Calculated properties

Formula	Symmetry	System	Method	Remark	Result
Mo_i in amorphous TiSi2O6	-	defect charge 0, ensemble average over cells	DFT-r2SCAN	a learned potential made the glass; charge or spin leaves the guest in some cells; an electronic state is unsure	Bader charge of Mo (at the start of migration) 1.53 e; net spin moment (at the start of migration) 0.0 μB; distance from Mo to its nearest atom (at the start of migration) 2.00 Å; strain energy of the glass (at the start of migration) 4.25 eV
IrO2	P42/mnm	Re migration by the vacancy mechanism, on Ir's site, paired with a vacancy of Ir	RPBE on r2SCAN geometries	not checked against measurements	solute-vacancy binding energy (positive if they attract) 1.56 eV
otherwise bare AlAs(110)	-	reaction AsH2* → AsH* + H* (decomposition of an adsorbed fragment; the group's H moves to a surface As atom that is three or more bonds from its site) at two bonded surface atoms (Al-AsH2 and As-H), A = 1.36 nm² per surface cell	r2SCAN+rVV10	-	zero-point correction to the activation barrier -0.08 eV
initially clean Ru(10-10) with 2.2 O atoms added per nm²	-	recoil ejection of O from the surface, primary knock-on atom O in the topmost position, 3 O–Ru bonds to the slab, directed along the normal toward vacuum, 0.92 nm² cell, 0 K	DFT-r2SCAN	-	mean length of its O-Ru bonds to the surface (before the kick) 2.02 Å; Bader charge of the kicked O (before the kick) -0.83 e; mean Bader charge of the Ru bonded to it (before the kick) 0.23 e